Simulation summary

1. Cu1 Li2 O2 in No. 71: r²SCAN+U calculated band gap 1.88 eV
2. BeSnP2 in I-42d: r²SCAN calculated band gap 1.21 eV
3. Cu1 Sb1 Te1 in No. 60: HSE06 calculated band gap 0.54 eV
4. Bi2 O10 Se3 in No. 15: GW (G0W0 from r²SCAN) calculated band gap 6.00 eV